Calculated properties

1. Ti3N (R-3c), single bismuth impurity atom: LDA heat of solution of Bi on Ti's site 2.40 eV, heat of solution of Bi on Ti's site at saturation 3.22 eV, change of volume by one atom of Bi on Ti's site 6.8 Å³